HSE06 run on monoclinic RbKGe2Cl6 [P2_1/c] finished: calculated E_gap = 4.39 eV
r2SCAN+rVV10 run on monoclinic CsTlF3 [C2/m] finished: volume per atom = 21.2 Å³ per atom
HSE06+D3 run on monoclinic BaHgBO3 [C2/m] finished: calculated E_gap = 3.69 eV
r²SCAN run on tetragonal TaO(AsO4) [P4/n] (remark: without LO-TO splitting) finished: highest phonon wavenumber at q = 0 (without LO–TO splitting) = 990 cm⁻¹